DFT results

PBEsol + harmonic transition-state theory on rescaled r2SCAN geometries and vibrations run on RuO2 (space group P42/mnm), interstitial F (F(i)) diffusion, along the fastest direction [001], p(F2) = 1 bar, assuming a dilute solution and no compound formation (remark: not checked against measurements; run without spin, though r2SCAN would give the crystal moments; one saddle of the network is mostly a move of host atoms, with an assumed prefactor; an unconverged hop may be higher; a lower path may have been missed) finished: log₁₀ of the permeability Φ (atoms m⁻¹ s⁻¹) at 100 °C = -7.6, log₁₀ of the permeability Φ (atoms m⁻¹ s⁻¹) at 400 °C = 3.7, log₁₀ of the permeability Φ (atoms m⁻¹ s⁻¹) at 800 °C = 9.0